Simulation summary

* tetragonal Ti₃NbFe₂ (P4/mmm, tetragonal): DFT (PBEsol) bulk modulus K 181 GPa
* (100) tetragonal NbSn₂ surface (I4/mcm, tetragonal), 10.3 Å film: DFT-LDA D(E) averaged from about 0.2 eV below to about 0.2 eV above EF 0.959 states/eV per atom
* GaScInN3 (Cc): HSE06 hybrid DFT volume per atom 13.7 Å^3/atom
* tetragonal Sc₄WRu₅ (P4/mmm, tetragonal), neutral tungsten-on-ruthenium antisite defect (W_Ru) (site 1 of 3), 40-atom cell: r2SCAN meta-GGA avg. 1NN radial relaxation around the defect (+ outward, − inward) 0.070 angstrom, largest host-atom relaxation distance 0.074 angstrom
* (112̄0) rhombohedral Mg₂Pd₃Sn₂ surface (R3m, rhombohedral), 6.7 Å film: PET-OMat-S (machine-learned potential) specific surface energy 0.84 J/m^2
* rhombohedral Zr₂GaC (R3m, rhombohedral), indium dopant on a gallium site (In_Ga), 1 in 7: vdW-DF2 (remark: doubtful: it includes the strain energy of another functional's geometry) ΔE_sub 0.41 eV
* orthorhombic SrPdSe₂ (Cmcm, orthorhombic): PBEsol+DMFT largest paramagnetic-state d-shell local moment at long times 0.015 Bohr magnetons, max. instantaneous d moment 0.771 Bohr magnetons
* (110) tetragonal Zr₂MnRh surface (P4/mmm, tetragonal), 4.5 Å film: HISS (remark: doubtful: a missing or small moment may come from starting with too little spin, or none) D(E) averaged from about 0.2 eV below to about 0.2 eV above EF 0.585 states/eV per atom
* NiCu₂Al₂, (010) slab, about 7 Å thick ({001} on the underlying tetragonal axes): DFT (PBEsol) (remark: doubtful) D(E) averaged from about 0.2 eV below to about 0.2 eV above EF 0.352 states/eV per atom
* Hf2CrN3 (Immm), (001) surface, 9.2 Å film: HSE06 hybrid DFT D(E) averaged from about 0.2 eV below to about 0.2 eV above EF 0.204 states/eV per atom, spin polarization P close to the Fermi level 20.26 %, largest single-site spin moment (m_max) 2.707 Bohr magnetons
* Rb₃NiO₂, (100) slab, about 9 Å thick, with Na for the outermost Rb: r2SCAN meta-GGA magnetization M 0.17 μ_B/atom
* rhombohedral La₂Zr₃Zn₂ (R3m, rhombohedral): DFT (PBEsol) bulk modulus K 66 GPa
* CaPd6In6 (C2/m), neutral In vacancy (14-fold site), 26-atom cell, from the pure elements: rev-vdW-DF2 (remark: doubtful: it includes the strain energy of another functional's geometry) E_f 1.66 eV
* tetragonal Ti₃MnRh₂ (P4/mmm, tetragonal), tungsten dopant on a titanium site (W_Ti) (14-fold site), 1 in 12: HSE06 hybrid DFT D(E) averaged from about 0.4 eV below to about 0.4 eV above EF 0.503 states/eV per atom
* trigonal Ba₃Fe₂PbO₉ (P3̄m1, trigonal), neutral lead-on-iron antisite defect (Pb_Fe), 30-atom cell: DFT (PBEsol) D(E) averaged from about 0.4 eV below to about 0.4 eV above EF 0.245 states/eV per atom, spin polarization P close to the Fermi level -43.22 %, total spin magnetic moment of the cell 11.27 Bohr magnetons, largest single-site spin moment (m_max) 3.036 Bohr magnetons
* rhombohedral Mg₂Cd₂Se₃Te (R3m, rhombohedral): r²SCAN+D3(BJ)-ATM electron effective mass 0.16 m_e
* orthorhombic AlVO₄ (Pnc2, orthorhombic), neutral aluminum-on-vanadium antisite defect (Al_V), 24-atom cell: r2SCAN meta-GGA total spin magnetic moment of the cell 2 Bohr magnetons, largest single-site spin moment (m_max) 0.528 Bohr magnetons
* La2YIrO7 (Ama2): SevenNet-0 (machine-learned potential) volume per atom 14.2 Å^3/atom
* tetragonal MgIrZn₂ (I4/mmm, tetragonal), platinum dopant on an iridium site (Pt_Ir), 1 in 9: r²SCAN+rVV10+SOC (remark: doubtful: it includes the strain energy of another functional's geometry) ΔE_sub -0.90 eV
* MgRh4ZnGa2 (P4/mmm): rev-vdW-DF2 D(E) averaged from about 0.4 eV below to about 0.4 eV above EF 0.309 states/eV per atom
* orthorhombic ordered MnGa₀.₂₅Al₀.₇₅ (Pmmm, orthorhombic), neutral manganese vacancy (V_Mn) (next to 8 Al and 4 Mn), 32-atom cell: r2SCAN meta-GGA D(E) averaged from about 0.4 eV below to about 0.4 eV above EF 0.512 states/eV per atom, spin polarization P close to the Fermi level -33.19 %, total spin magnetic moment of the cell 42.03 Bohr magnetons, largest single-site spin moment (m_max) 3.303 Bohr magnetons
* LaBiTe (Pnma): r2SCAN meta-GGA hole effective mass (harmonic mean over directions) 0.354 m_e
* cubic Hf₆Zr₂N (Fm3̄m, cubic), neutral hafnium vacancy (V_Hf), 36-atom cell: r2SCAN meta-GGA avg. 1NN radial relaxation around the defect (+ outward, − inward) 0.074 angstrom, largest host-atom relaxation distance 0.074 angstrom
* (112̄0) trigonal KCrOsO₆ surface (P312, trigonal), 5.1 Å film: HSEsol (remark: not the ground state) magnetization M 0.11 μ_B/atom